According to r2SCAN, the point defect Na_Zr in ZrSi₂ [C2/c, monoclinic] (on 1 of 10 sublattice sites) has a cell parameter a of 3.699 Å, a unit-cell parameter b of 14.94 Å, a cell length c of 3.668 Å, a ⟨d⟩ from the doped site to its 10 NNs of 2.830 Å and a ΔV_atom/V_atom of 0.804 %.